{"formula": "GaHg2CuTe2S2", "sg": "P1", "xc": "TPSSh", "remark": "doubtful: it includes the strain energy of another functional's geometry", "mixing enthalpy with respect to I-4 CuHg2GaTe4 and I-4 CuHg2GaS4 [meV per atom]": 19.87}
{"formula": "Zn3Hg2Se4Te", "sg": "R3m", "case": "(0001) in-plane biaxial strain of -0.5%", "xc": "SevenNet-l3i5+D3(BJ) (machine-learned potential)", "remark": "without LO-TO splitting", "highest Γ-point phonon frequency [cm-1]": 218}
{"formula": "B2 PdAl", "sg": "Pm-3m", "xc": "HSE06", "average volume per atom [Å³ per atom]": 14.2}
{"formula": "Ba2As", "sg": "I4/mmm", "case": "(100) in-plane biaxial strain of +3%, no out-of-plane cell relaxation", "xc": "HSE03", "remark": "without LO-TO splitting", "highest Γ-point phonon frequency [cm-1]": 121}
{"formula": "MgSrO2", "sg": "P3121", "xc": "r2SCAN+D4", "average volume per atom [Å³ per atom]": 15.2}
{"formula": "Na3HF2", "sg": "P-3m1", "xc": "LDA", "bulk elastic modulus [GPa]": 47}
{"formula": "SnSrS3", "sg": "R-3c", "xc": "PBEsol+D3", "lowest zone-centre optic mode frequency (negative when imaginary) [cm-1]": -78.93}
{"formula": "Pt2TiHfCa", "sg": "I-4m2", "xc": "HSE06", "average volume per atom [Å³ per atom]": 21.4}